First-principles data

| Formula | Space group | System | Theory | Remark | Result |
|---|---|---|---|---|---|
| ordered GeS0.2Te0.8 | Cm | (010) face, 8.3 Å film | DFT (LDA) | - | calculated Eg^dir 0.860 eV |
| Ta2NbN3 | P-6 | neutral Ta vacancy (6-fold site), 36-atom cell, from the pure elements | DFT-PBE | doubtful: it includes the strain energy of another functional's geometry | formation energy E_f 3.80 eV |
| NaCdGa2 | Fm-3m | - | MACE-MPA-0 (machine-learned potential) | - | E_form -0.03 eV/atom |
| WMo2 | Cmcm | (001) face, 6.7 Å film | DFT-PBEsol | doubtful | near-Fermi-level density of states (DOS, window half-width ≈ 0.2 eV) 0.893 states/eV per atom |